{"formula": "β-trisilicon tetranitride", "sg": "P63/m, hexagonal", "case": "Si self-interstitial, in its lowest form at each charge", "xc": "DD-r2SCAN", "remark": "the spin is unsure; not checked against measurements", "(+/0) CTL above the VBM [eV]": 4.20, "pressure dependence of the (+1/0) level above EV, d(ET − EV)/dP [meV/GPa]": 6, "pressure dependence of the (+1/0) level depth below EC, d(EC − ET)/dP [meV/GPa]": 8}
{"formula": "wurtzite cadmium(II) selenide", "case": "C interstitial defect", "xc": "G₀W₀@r2SCAN + r2SCAN+rVV10 relaxation energies", "remark": "a lower state may be missing; spin-orbit coupling matters here, and is left out; a charge may not be stable; not converged with the cell's size; not checked against measurements", "(2+/+) CTL above the VBM [eV]": 0.55}
{"formula": "zinc-blende GeSi", "sg": "F-43m, cubic", "case": "Ir replacing Si, an ordered alloy, in its lowest form at each charge", "xc": "HSE", "remark": "not checked against measurements", "(+/0) CTL above the VBM [eV]": 0.54, "pressure dependence of the (+1/0) level above EV, d(ET − EV)/dP [meV/GPa]": -1, "pressure dependence of the (+1/0) level depth below EC, d(EC − ET)/dP [meV/GPa]": -17}
{"formula": "Sn on B's site beside Cl on N's site in free-standing monolayer h-BN", "xc": "r2SCAN+rVV10", "remark": "such values missed their lab check", "(+/0) CTL above the VBM [eV]": 0.70, "absolute (+1/0) transition level (vacuum level = 0) [eV]": -5.35, "(0/-) CTL above the VBM [eV]": 3.06, "absolute (0/-1) transition level (vacuum level = 0) [eV]": -2.98}
{"formula": "Cl adatom on freestanding monolayer 1T-HfSe2", "xc": "r2SCAN+rVV10", "remark": "a shallow level, mostly set by the cell's size; depends on the cell's size; one charge is never the lowest in HSE06 (negative U); such values missed their lab check", "(0/-) CTL above the VBM [eV]": 0.18, "(0/-) CTL below the CBM [eV]": 0.77, "absolute (0/-1) transition level (vacuum level = 0) [eV]": -5.71}
{"formula": "magnesium monoxide", "case": "C replacing O", "xc": "HSE", "remark": "the host's gap may be too narrow", "(-/2-) CTL above the VBM [eV]": 4.86, "(-/2-) CTL below the CBM [eV]": 1.68}
{"formula": "rhombohedral yttrium oxide fluoride", "case": "Mo replacing Y", "xc": "DD-RSH-CAM", "remark": "less sure for a partly filled d or f shell; a charge may not be stable; an unsure finite-size correction; the carriers may be the host's own; the host's gap may be too wide", "(4-/5-) CTL above the VBM [eV]": 8.39, "(4-/5-) CTL below the CBM [eV]": 0.14}
{"formula": "gallium mononitride", "case": "Li replacing Ga", "xc": "DD-RSH-CAM", "(-/2-) CTL above the VBM [eV]": 1.56, "(-/2-) CTL below the CBM [eV]": 2.07}